{"compound": "CH7P7Se4", "space_group": "#7", "method": "rVV10", "formation energy [eV/atom]": 0.13}